NbC (Fm-3m), interstitial Ni / r²SCAN / Bader charge on Ni: 0.10 e / local magnetic moment on Ni: 0 μ_B / Ω_rel: 14.2 Å³ / shortest Ni-C interatomic distance: 1.95 Å / shortest Ni-Nb interatomic distance: 2.27 Å
TiSi (Pnma), Ni incorporated on the Ti sublattice (NiTi) / r²SCAN / Bader charge on Ni: -0.10 e / local magnetic moment on Ni: 0 μ_B / Ω_rel: -3.4 Å³ / shortest Ni-Si interatomic distance: 2.42 Å / shortest Ni-Ti interatomic distance: 3.11 Å